Al2PSbO8 (Cmmm) was studied in LDA, where its bulk elastic modulus equals 248 GPa.
Within HSE06, Zn2CdCs2O4 (C2/m) is found to have an atomic volume of 17.8 Å^3/atom.